First-principles data

We ran PBEsol on bulk diffusion of O in Cu (remark: the same calculation in r2SCAN missed its lab check) and found that its activation energy including any defect formation is 0.57 eV.